Computed values

Crystal, Case, Theory, Remark, E(strained) − E(stress-free) [meV per formula unit], in-plane stress (σ_xx + σ_yy)/2 (tensile positive) [GPa]
anatase TiO2 with 2 Al for Ti and 1 O vacancy in 8 formula units, "lowest arrangement found, (101) film at -2% biaxial strain, space group P1", LDA, not checked against measurements; the anatase cell is partly reconstructed; functionals give different space groups; for one orientation of the dopants, 11.2, 1.5
perovskite polymorph of LaScO3, "P-1 phase, (110) film, biaxial strain of 0%", LDA, not checked against measurements, 3.4, -0.1